- MgZnO₂ (space group Pmc2₁, orthorhombic), Mo in an interstitial position (Moᵢ), an ordered alloy: r²SCAN (remark: the guest may have taken a host atom's site; this charge state isn't settled) Bader charge of the Mo atom (defect charge +4) 2.15 e